Q: What does r²SCAN give for B_Si at the a-Ti0.50Si0.50/Si contact (plane 5, site 3, 4 Si neighbours, sample 6)?
A: The ΔV (doped − undoped) is -10.5 Å3, the residual energy E_res after removing the dopant is 0.00039 eV and the absolute residual ΔV after dopant removal is 0.25 Å3.